Calculated properties

In3PAs2 (Imm2) by PBE -> volume 28.8 Å³/atom
GeSi7 (P-4m2) by SevenNet-0 (machine-learned potential) -> elastic constant C44 50.01 GPa, Poisson's ratio (Hill average) 0.284, Vickers hardness (empirical estimate) 6.749 GPa, longitudinal speed of sound in a polycrystal 7.418 km/s, transverse speed of sound in a polycrystal 4.075 km/s, elastic Debye temperature 492.1 K
PtRhCo2 (P2/m) by PBE -> density of states within about 0.2 eV of the Fermi level 1.207 states/eV per atom, mean Fermi velocity 2.684 10⁵ m/s, spin polarisation near the Fermi level -60.22 %, largest spin moment on one atom 2.060 μB
As5SbSe2Te7 (P3m1) by rVV10 -> formation energy -0.03 eV/atom
PdCo2MnNi4 (P-4m2) by PET-OMat-S (machine-learned potential) (remark: without LO-TO splitting) -> highest zone-center phonon frequency 264 cm-1
HfSnSe4 (C2/m), +2.4% biaxial strain in the (100) plane by PBE+D3(BJ) -> volume 25.9 Å³/atom
Al2AsSb (P-4m2) by PBEsol (remark: doubtful) -> static dielectric constant 13.0
Sb2SSeI2 (Pmn2_1) by MACE-MPA-0+D3(BJ) (machine-learned potential) -> shear modulus (Hill average) 10.60 GPa, Young's modulus (Hill average) 27.51 GPa, Poisson's ratio (Hill average) 0.297
CoNi2Sn6 (I4/mmm), under biaxial strain of -0.8% in the (001) plane by CHGNet 0.3.0 (machine-learned potential) -> energy relative to the unstrained cell 0.547 meV/atom, mean in-plane stress, positive in tension -0.519 GPa
Li2GaAlO4 (C2/m), under biaxial strain of -1% in the (001) plane by PBE -> hole mass (harmonic mean over directions) 1.157 m_e, energy relative to the unstrained cell 1.619 meV/atom, mean in-plane stress, positive in tension -2.680 GPa
Ba2SnTiO6 (P4/mmm), at 16 GPa by rigid-ion Morse (force field) -> volume 12.4 Å³/atom
Pb2HfZrO6 (P4/mmm) by HSE06 -> computed band gap 3.51 eV
Mg4S3Te (P3m1) by PBEsol -> density 2.678 g/cm³, mean distance to the nearest neighbour 2.483 Å, lattice constant a 4.155 Å, lattice constant c 13.31 Å, mean distance from the Mg site to its 4 nearest neighbours 2.536 Å
AgBiO2 (P4mm) by PBE -> volume 16.5 Å³/atom
hafnium diselenide, isolated sheet by PBEsol -> electron affinity 5.02 eV
Sc4YB2N7 (Cm) by revTPSS (remark: doubtful: it includes the strain energy of another functional's geometry) -> formation energy -1.25 eV/atom
TiZrPTe2, isolated sheet by PBEsol -> density of states within about 0.2 eV of the Fermi level 0.464 states/eV per atom
Cr2WMoN4 (P3m1), ordered, space group P3m1, 9% unlike pairs by PBEsol -> computed band gap 0.00 eV
CrCoBr4 (Cmmm), pressure: 4 GPa by PBEsol -> volume 21.0 Å³/atom
zinc-blende SiGe (F-43m) by r2SCAN -> density 3.927 g/cm³, mean distance to the nearest neighbour 2.400 Å, lattice constant a 5.543 Å, shortest distance from Si to another atom 2.400 Å
RuRh (C2), pressure: 16 GPa by PBE -> density of states within about 0.2 eV of the Fermi level 0.894 states/eV per atom
Pb4SnS4Te (R3m) by PBEsol -> volume 26.7 Å³/atom
W2SeTe3 (P3m1), +2.4% biaxial strain in the (0001) plane by rVV10 -> lowest optical phonon at the zone centre (negative if imaginary) 20.36 cm⁻¹
HfSSe (P2/m), under biaxial strain of +1.5% in the (100) plane by B3LYP -> computed band gap 1.76 eV